First-principles data

tetragonal CrZn15Ge16P32 (I-4, tetragonal) was studied in HSE (remark: the magnetic order is undecided), where its largest atomic moment equals 3.29 μB and its magnetisation equals 0.04 T.
Within r2SCAN+rVV10, triclinic In17ReSe27 (P1, triclinic) is found to have a formation energy of -0.62 eV per atom.
Within r²SCAN, LuFe10Si2 (C2/m) is found to have a mean surface energy of the equilibrium shape of 2.15 J/m², a share of the equilibrium shape on its main form of face of 24 %, a flatness of the equilibrium shape of 1, an elongation of the equilibrium shape of 1.036, a sphericity of the equilibrium shape of 0.96 and a formation energy of a 5 nm particle of 0.020 eV per atom.
Within HSE, TaAsO4 (Pnna) is found to have a formation energy of -2.16 eV per atom.
The (010) surface of orthorhombic BaMn2O3 (Immm, orthorhombic) was studied in RPBE, where its adsorption energy of H by RPBE equals 0.33 eV.
Within HSE, orthorhombic TlCaI3 (Cmcm, orthorhombic) is found to have a computed band gap of 4.17 eV.
Within r2SCAN+rVV10, rhombohedral Ag3ScCl6 (R-3, rhombohedral) is found to have a formation energy of -1.39 eV per atom.
trigonal CsFe(SO4)2 (P-3, trigonal) was studied in r2SCAN+U, where its shear modulus equals 23 GPa and its Young's modulus equals 54 GPa.
OsZn15Sn16As24N8 (P1) was studied in HSE, where its computed band gap equals 0.27 eV.
tetragonal Cu2MgGeTe4 (I-42m, tetragonal) was studied in HSE, where its computed band gap equals 0.98 eV.
rhombohedral Y4Ag3Ga (R-3m, rhombohedral) was studied in r²SCAN, where its density equals 6.58 g/cm³, its energy above competing phases equals 17 meV/atom, its cohesive energy equals 3.91 eV/atom and its states at Fermi level equals 0.69 per eV per atom.
KTl (P63/mmc) was studied in optB86b-vdW, where its magnetic moment equals 0.00 μB per atom.
Within r²SCAN, the (021) surface of monoclinic Ba2Zr3S8 (C2/m, monoclinic) is found to have a surface energy of 0.47 J/m².
Within r²SCAN, the (110) surface of zinc-blende BeS (F-43m) is found to have a semilocal ionisation energy of 6.71 eV and a semilocal electron affinity of 3.12 eV.
orthorhombic Ti2Ni3Cu3 (Pmm2, orthorhombic) was studied in r²SCAN, where its volume equals 12.0 Å³ per atom.
The (110) surface of BeAl2SiN4 (I-42m) was studied in r²SCAN, where its surface energy equals 2.55 J/m².
Within r²SCAN, the (11-1) surface of monoclinic Ca2Pd2Ga (C2/c, monoclinic) is found to have an adsorption energy of H by r2SCAN of -0.61 eV.
Within r²SCAN, monoclinic ZrVO4 (P2/c, monoclinic) is found to have a bulk modulus of 236 GPa.
Within a search for hops corrected by DFT (r2SCAN+U+rVV10 and a learned potential, which alone relaxed some or all structures), CdFeCl4 (P-42c) is found to have a migration barrier for Cl by vacancies in all three directions of 0.673 eV.
triclinic PbBiO(AsO4) (P-1, triclinic) was studied in the study of doping limits (r2SCAN, against HSE06's band edges), where its n-type doping limit below the conduction-band bottom equals 1.39 eV and its p-type doping limit above the valence-band top equals 1.75 eV.
Sr3TeO4I2 (Amm2) was studied in r²SCAN, where its density equals 5.04 g/cm³, its energy above competing phases equals -38 meV/atom and its cohesive energy equals 4.48 eV/atom.
Within r²SCAN, monoclinic Pd8Al2Sb (C2/m, monoclinic) is found to have a computed band gap of 0.00 eV.
Within r2SCAN+rVV10, orthorhombic ScZr2N3 (Immm, orthorhombic) (remark: 98% if the elements aren't told apart) is found to have a share of the equilibrium shape on its main form of face of 66.8 %.
Within r2SCANh, monoclinic Cu16Al15SbSe16S16 (C2, monoclinic) is found to have a computed band gap of 1.87 eV.